Computed values

- Rh$_4$SrB$_4$ (space group P4$_2$/n): DFT (r2SCAN) ρλ along the worst axis 38.3 ×10⁻¹⁶ Ω m²
- ordered Cs$_{2.5}$Li$_{0.5}$As (space group P6$_3$/mmc): r²SCAN+rVV10 average volume per atom 42.5 Å³ per atom
- K2LiTiAs2 (space group Ibam): hybrid DFT (HSE06) calculated direct gap E$_g$^dir 1.76 eV
- Mg4Pd5Ga (space group P4/mmm): DFT (r2SCAN) 400–700 nm absorption cross section per volume of a sphere in water in the small-particle limit 33 μm²/μm³, 700–1350 nm absorption cross section per volume of a sphere in water in the small-particle limit 3.3 μm²/μm³
- C9H10O3 (space group P21): r²SCAN+rVV10 VB1–VB2 splitting 0.03 eV
- SrSi(BO3)2 (space group R-3): DFT (r2SCAN) Sr-site V$_{zz}$ -5.68 ×10²¹ V/m², (V$_{xx}$ − V$_{yy}$)/V$_{zz}$ at the Sr site 0.00, Sr quadrupolar coupling magnitude 41.9 MHz, highest ν$_{NQR}$(Sr) 6.99 MHz, Si-site V$_{zz}$ 0.36 ×10²¹ V/m², (V$_{xx}$ − V$_{yy}$)/V$_{zz}$ at the Si site 0.00
- Zr$_4$CuTe$_8$ (space group F-43m): r²SCAN+rVV10 free-carrier plasma energy without interband screening 2.12 eV, lowest plasmon excitation energy 16.71 eV, solar absorptivity of the opaque material 62 %, luminous transmittance of a 10 nm thick film 50 %, average interband ε₂ between 800 and 2500 nm 12
- K$_2$Ti$_2$O$_5$ (potassium dititanate) (space group C2/m): r²SCAN shifted to the HSE06 gap long-wavelength refractive index 1.83, high-frequency relative permittivity 3.34, n(589 nm) 1.86, birefringence Δn at long wavelengths 0.132, optical birefringence at 589 nm 0.139, Abbe number (ν$_d$) 32